DFT results

| Crystal | Space group | Method | Remark | ΔE_mix vs. Cmmm Ta5Al6 and Cmmm W5Al6 [meV atom⁻¹] |
|---|---|---|---|---|
| Ta3W2Al6 | Cmmm, No. 65 | MS-PBEl | doubtful: it includes the strain energy of another functional's geometry | -5.837 |
| TaW4Al6 | Amm2, No. 38 | PET-OMAD-S (machine-learned potential) | doubtful: the cell and its end members may not have kept one structure | 0.577 |